First-principles data

Ca4NiO6 (#167), antisite Ca on the Ni sublattice (CaNi) by r2SCAN with HSE06 band edges (remark: further charges may be stable) => zero-phonon line energy E_ZPL for capture of an electron by the defect with charge -1 1.79 eV, reorganization energy for electron capture by the q = -1 defect 0.62 eV, ⟨ħω⟩ (e⁻ capture, initial q = -1) 47 meV, S (Huang–Rhys, lower bound) for e⁻ capture at q = -1 13.2, classical energy barrier to non-radiative electron capture by the defect in charge state -1 0.54 eV, PL band maximum ħω_max for radiative capture of a CBM electron in charge state -1 1.17 eV
1T-ZrS2, native Zr interstitial (Zr_i), at the defect's most favorable μ limit by r2SCAN+rVV10 with HSE06 band edges (remark: further charges may be stable) => formation energy with the Fermi level at midgap -0.96 eV
RbY3F10 (#225), (100) surface, Y termination above half a layer of Rb and 4 F by r2SCAN => specific surface energy 0.73 J/m2
ZnSnSbAs (#160), (0001) surface, Sb termination above Sn by r2SCAN+rVV10 => workfunction 4.90 eV
Na2PtH6 (#225), Na-site Cd (CdNa), chemical potentials set by the host's decomposition products by r2SCAN with HSE06 band edges (remark: further charges may be stable) => formation energy with the Fermi level at midgap 1.23 eV
Mn23C6 (#225), single aluminum impurity atom by r2SCAN (remark: it replaces Mn; with a chemical potential of -0.07 eV for the replaced atom) => enthalpy of dissolution of the solute from its elemental form -0.74 eV
ilmenite-type CaSnO3, small electron polaron by r2SCAN (remark: no self-trapped carrier was found) => E_trap 0.00 eV
SrAu2S2 (#141), Sr-site Li (LiSr) by HSE06 => charge-state transition level (-1/0) referenced to the VBM 0.05 eV, charge-state transition level (-1/0) under the CBM 2.37 eV
Zr3TiN4 (R-3m) by r2SCAN => minimum Ti–N interatomic distance 2.19 angstrom, minimum Zr–N interatomic distance 2.27 angstrom
ordered Mg0.5Zn0.5O (#33), (110) surface, ZnO termination above MgO, from the bulk band edges by r2SCAN => ionisation energy 6.08 eV
orthorhombic SiP (#36), P-site S (SP), crystallographic site 4a located at 0, 0.0, 0.64 by r2SCAN+rVV10 with HSE06 band edges => charge-state transition level (-1/+1) referenced to the VBM 1.52 eV, charge-state transition level (-1/+1) under the CBM 0.35 eV
SrAl2S4 (#70), S vacancy (VS), 32h position, fractional coordinates 0.0, 0.25, 0.67, optimal growth conditions for forming this defect by r2SCAN with HSE06 band edges (remark: further charges may be stable) => E_f(q = +2, E_F = E_VBM) -2.60 eV, E_f(q = +1, E_F = E_VBM) -0.20 eV, E_f(q = 0, E_F = E_VBM) 1.77 eV, E_f(q = -1, E_F = E_VBM) 5.97 eV, E_f(q = -2, E_F = E_VBM) 10.50 eV, E_f(q = -3, E_F = E_VBM) 16.04 eV
ScVPt2Sn2 (Pmn21), (010) surface, ending in VPtSn over Pt by r2SCAN => sphere-integrated magnetic moment of the topmost vanadium atoms 2.24 μB
La2OSeF2 (#166), O vacancy (VO) by HSE06 (remark: further charges may be stable) => charge-state transition level (-2/-1) referenced to the VBM 3.61 eV, charge-state transition level (-2/-1) under the CBM 0.15 eV
alpha-quartz SiO2 (P3221), C on Si's site next to S on O's site by HSE06 (remark: C_Si–S_O(-2) can rearrange into a lower defect; some electrons of C_Si–S_O(-2) may be the host's own; C_Si–S_O can rearrange into a lower defect; the host may rearrange around C_Si–S_O(-2); shallow levels aren't counted) => most negative stable charge state -2 e
YbAg2 (#139), (101) surface, half a layer of Ag termination above Yb by r2SCAN => workfunction 3.31 eV
Ca2Ni7 (#166), (0001) surface, half a layer of Ni termination above Ca by r2SCAN => azimuthally averaged tensile surface stress 2.7 N/m
Sr2GeO4 (#70), (001) surface, 2 O termination above Sr2Ge, from the bulk band edges by r2SCAN => E_vac − E_CBM 2.29 eV
Rh0.5Ir0.5O2 (#136), random solid solution by r2SCAN => mixing enthalpy -17.9 meV/atom, alloy interaction parameter -0.215 eV per shared site, net spin moment m_s 0.03 μ_B/atom, D_calc 9.47 g/cc, relative volume deviation from Vegard's law -0.1 %
W2MoSe2S4 (#187), Mo-site Nb (NbMo), at the defect's most favorable μ limit by r2SCAN+rVV10 with HSE06 band edges => E_f(q = 0, E_F = E_VBM) 0.85 eV, E_f(q = -1, E_F = E_VBM) 0.96 eV
La3SbO7 (#63), (100) surface, La termination above 3 O, from the bulk band edges by HSE06 => ionisation energy 3.60 eV
ZrCl4 (#13), (010) surface, 2 Cl termination above Zr, from the bulk band edges by HSE06 => E_vac − E_CBM 4.21 eV
LaAgIn5 (#123), (100) surface, 3 In termination above LaAgIn2 by r2SCAN => workfunction 4.15 eV
YMnRuSi2 (#119), (103) surface, Mn termination above Si and, on the other side, Ru termination above Si by r2SCAN => average surface energy of the two slab faces 1.79 J/m2, mean surface stress (f_xx + f_yy)/2 (tension positive) 0.7 N/m
ordered InAs0.75P0.25 (#215), (100) surface, half a layer of As termination above 2 In by r2SCAN+rVV10 => computed surface band gap 0.35 eV
SrMgSbF (#129), Sr vacancy (VSr), at the defect's most favorable μ limit by r2SCAN with HSE06 band edges => formation energy with the Fermi level at midgap 1.66 eV
CaBi2O6 (P-31m), (11-21) surface, ending in half a plane of Bi over O, from the bulk band edges by HSE06 => ionisation energy 7.69 eV
wolframite-type ScNbO4 (P2/c), W on Nb's site by HSE06 => zero-phonon line for hole capture in charge state 0 4.00 eV, reorganisation energy λ for hole capture by a centre of charge 0 0.97 eV, avg. phonon energy (h⁺ capture at q = 0) 92 meV, lower-bound estimate of the Huang–Rhys parameter S for hole trapping in charge state 0 10.5, crossing-point barrier for nonradiative multiphonon hole capture by the center in charge state 0 2.38 eV, emission peak energy for radiative hole capture in charge state 0 3.04 eV
monoclinic ZrO2 (#14), F–Cl defect pair (FO–ClO) by HSE06 => charge-state transition level (+2/+4) referenced to the VBM 0.32 eV, charge-state transition level (+2/+4) under the CBM 4.89 eV, charge-state transition level (+1/+2) referenced to the VBM 4.70 eV, charge-state transition level (+1/+2) under the CBM 0.51 eV, charge-state transition level (0/+1) referenced to the VBM 4.89 eV, charge-state transition level (0/+1) under the CBM 0.32 eV
AgZn2GaO4 (#121), (110) surface, O termination above 2 Zn and, on the other side, AgGaO2 termination above O by r2SCAN => average surface energy of the two slab faces 1.09 J/m2, occupied surface-state energy relative to the VBM 0.13 eV, mean surface stress (f_xx + f_yy)/2 (tension positive) -0.2 N/m
Ge3SeS2 (P21/m), interstitial H, in the growth that favours it most by r2SCAN+rVV10 with HSE06 band edges => formation energy with the Fermi level at midgap 1.42 eV
wurtzite GaN (#186), Mg–In defect pair (MgGa–InGa) by HSE06 => complex binding energy (E_F at midgap, positive = bound) -0.02 eV, complex binding energy (E_F at the CBM, positive = bound) -0.02 eV